Simulation summary

MgNb₅B₂ (magnesium niobium boride) [I4/mcm], (0 0 1) facet / r2SCAN meta-GGA / surface energy: 1.57 J m⁻²
CaMg₂N₂ (calcium magnesium nitride) [P3̄m1], (101̄1) facet / r2SCAN meta-GGA / surface energy: 1.04 J m⁻²
MnBe15Sn16P32 [P-4], (121) surface / r2SCAN meta-GGA (remark: may be polar) / surface energy: 1.03 J m⁻²
CoSc₂GeSi [C2/m], (2 0 1̄) facet / r2SCAN meta-GGA / surface energy: 1.30 J m⁻²
intermetallic Zr₆FeBi₂ [P6̄2m], (112̄1) facet, non-spin-polarized / DFT-LDA / surface energy: 1.60 J m⁻²
InAl2N3 [Cmc21], (100) surface / r2SCAN+rVV10 / surface energy: 2.23 J m⁻²
SmIr₃B₂ (samarium iridium boride) [P6/mmm], (112̄1) facet / r2SCAN meta-GGA / surface energy: 1.95 J m⁻²
Ca3Au2Bi2 [Immm], (114) surface / r2SCAN+rVV10 / surface energy: 0.63 J m⁻²
intermetallic Sc₄Co₃Ru [Im3̄m], (2 1 1) facet / r2SCAN meta-GGA / surface energy: 2.10 J m⁻²
Tl₂₄CdZn₇Cl₄₀ (thallium cadmium zinc chloride) [I4̄m2], (1 0 0) facet / r2SCAN meta-GGA / surface energy: 0.17 J m⁻²
Zn16Se15I [Cm], (010) surface / r2SCAN meta-GGA / surface energy: 0.22 J m⁻²
AgInAl₄Se₈ (silver indium aluminum selenide) [F4̄3m], (1 1 0) facet / r2SCAN meta-GGA / surface energy: 0.51 J m⁻²